Compound	Symmetry	System	Method	Remark	Result	experiment
B$_2$NP	P3m1	-	PET-OMat-S (machine-learned potential)	without LO-TO splitting	highest-frequency Γ mode without LO–TO splitting 959 1/cm	-
half-Heusler ErNiBi	F$\bar{4}$3m	-	DFT-r2SCAN	-	V/N 22.0 Å3/atom	-
B$_2$NSb	P3m1	-1% biaxial strain in the (0001) plane	DFT-PBE	-	(0001) out-of-plane strain 0.382 %	-
Ga$_2$NP	P3m1	at 1.5 GPa	DFT (LDA)	-	V/N 14.9 Å3/atom	-
chalcopyrite-type NaPN$_2$	-	-0.8% biaxial strain in the (001) plane	PBE0@PBE	-	theoretical minimum direct band gap 7.043 eV	-
InVN2Cl2	Cm	-3% biaxial strain in the (100) plane	DFT (LDA)	-	V/N 16.8 Å3/atom	-
NbWVSi$_6$	I4mm	-	PET-OMat-S (machine-learned potential)	-	C$_{44}$ 166.9 GPa; isotropic Poisson ratio (VRH) 0.211; longitudinal sound velocity v$_l$ (polycrystalline) 7.244 km/s; S-wave velocity of the polycrystalline material 4.384 km/s; elastic Debye temperature θ$_D$ 601.5 K	-
ordered InP$_{0.5}$As$_{0.5}$	P3m1	-	DFT-PBEsol	-	formation energy per atom -0.20 eV/atom	-
Bi$_2$Sb$_2$Te$_3$Se$_3$	-	free-standing 2D crystal, -1.6% biaxial strain in its plane	DFT-PBE	-	ionisation energy 5.17 eV	-
TaSbO$_5$	I4mm	at 5 GPa	DFT-PBE	-	a-axis lattice constant 5.297 angstrom; c-axis length 9.006 angstrom; crystal density 5.030 g/cc; average nearest-neighbor distance ⟨d$_{NN}$⟩ 1.885 angstrom; distance from tantalum to the closest atom in its first coordination shell 1.841 angstrom; distance from tantalum to the furthest atom in its first coordination sphere 1.920 angstrom	-
tetrataenite (NiFe)	-	+1.5% uniaxial strain along [100]	optB88-vdW	-	magnetic moment per atom 1.62 μB per atom	unstrained Fe0.5Ni0.5 (alloy, Fm-3m): saturation moment per atom = 1.56 μB (single crystal, 300 K, disordered, volume magnetization)
AgSbO$_2$	C2/m	-	DFT-PBEsol	-	crystal density 6.488 g/cc; average nearest-neighbor distance ⟨d$_{NN}$⟩ 2.057 angstrom; a-axis lattice constant 12.18 angstrom; b 3.274 angstrom; c-axis length 6.744 angstrom; conventional unit cell angle β 94.82 deg	-
ordered W$_{0.25}$Mo$_{0.75}$Te$_2$	Pmm2	-	HSE06@PBE	-	theoretical minimum direct band gap 1.290 eV	-
S1 Se1 Sn4 Te2	Pm, No. 6	-	DFT (LDA)	doubtful	electron effective mass 0.21 m₀	-
Mg$_3$Au	P6$_3$/mmc	-	LAK	doubtful: it includes the strain energy of another functional's geometry	formation energy per atom -0.36 eV/atom	-
ZrO$_2$	Pbca	-	MACE-MPA-0 (machine-learned potential)	-	Hill-averaged shear modulus G$_H$ 61.19 GPa; E$_{VRH}$ 162.9 GPa; isotropic Poisson ratio (VRH) 0.331; longitudinal sound velocity v$_l$ (polycrystalline) 7.035 km/s; S-wave velocity of the polycrystalline material 3.533 km/s; elastic Debye temperature θ$_D$ 490.5 K	ZrO2 (monoclinic, P21/c): shear modulus = 97 GPa (polycrystal, extrapolated to zero porosity); ZrO2 (phase not stated): Young's modulus = 200 GPa (structural ceramic), Poisson's ratio = 0.31 (engineering ceramic), longitudinal speed of sound = 7020 m/s (ceramic, sample density 5.70 g/cm3), transverse speed of sound = 3660 m/s (ceramic, sample density 5.70 g/cm3)
NiAu	C2/m	-3% biaxial strain in the (100) plane, other dimensions held	DFT-PBEsol	-	average nearest-neighbor distance ⟨d$_{NN}$⟩ 2.486 angstrom; distance from nickel to the closest atom in its first coordination shell 2.422 angstrom; distance from nickel to the furthest atom in its first coordination sphere 2.683 angstrom	-
ScFe3O6	R3	-	vdW-DF-cx	doubtful: it includes the strain energy of another functional's geometry	formation energy per atom -2.00 eV/atom	-
Ir$_3$Te$_5$Se	Cm	+1.6% biaxial strain in the (010) plane, other dimensions held	DFT-PBE	-	average nearest-neighbor distance ⟨d$_{NN}$⟩ 2.642 angstrom; distance from iridium to the closest atom in its first coordination shell 2.578 angstrom; distance from iridium to the furthest atom in its first coordination sphere 2.775 angstrom	-
Ga$_2$AlN$_3$	P6$_3$mc	-	optB88-vdW	-	V/N 11.5 Å3/atom	-
La5YO9	R3	-	HSE06@PBE	-	theoretical band-gap energy 5.69 eV	-
Ni$_2$CuSn	Fm$\bar{3}$m	-1.2% uniaxial strain along [111]	WC	-	D(E) averaged from about 0.2 eV below to about 0.2 eV above E$_F$ 0.564 states/eV per atom; average band velocity magnitude at E$_F$ 6.026 10⁵ m/s	-
TiSTe	P3m1	-	LDA (VWN)	-	average band velocity magnitude at E$_F$ 2.550 10⁵ m/s	-
Mn6SnGe	P4/mmm	-	revPBE	not the ground state	magnetic moment per atom 1.59 μB per atom	-
Y5Al2N7	R-3m	-	PET-MAD-S 1.6 (machine-learned potential)	-	formation energy per atom -1.65 eV/atom	-
EuCo$_2$Si$_2$	I4/mmm	-3% biaxial strain in the (001) plane	MACE-MPA-0 (machine-learned potential)	-	strain energy 18.27 meV atom⁻¹; average in-plane stress (tensile positive) -6.071 GPa	-
Sb$_2$S$_3$	-	free-standing 2D crystal, -2% biaxial strain in its plane	r2SCAN+D4	-	electron affinity (EA) 4.68 eV	-
stishovite (SiO$_2$)	-	-	TPSS	doubtful: it includes the strain energy of another functional's geometry	formation energy per atom -2.77 eV/atom	formation enthalpy = -874.4 kJ/mol, or -3.0207 eV/atom (stishovite, 298 K)
L11 NiCu	R-3m	-	LAK	-	average band velocity magnitude at E$_F$ 3.594 10⁵ m/s	-
Zr4N4SO	Cm	on the lattice of Ti4N4SO	DFT-PBE	doubtful: a control may not isolate what it is meant to, or may not be quite as described	theoretical band-gap energy 2.12 eV	-
Sr$_3$O$_2$Se	P$\bar{3}$m1	-	MACE-MPA-0+D3(BJ) (machine-learned potential)	-	incompressibility 63 GPa	-
CdCrS2	R3m	-	DFT-PBEsol	-	theoretical band-gap energy 0.00 eV	-